Task: estimate the BEEF-vdW result for Sr2Pd3CuSb4 (space group P-4m2).
Answer: DOS near E_F (about ±0.4 eV) 0.397 states/eV per atom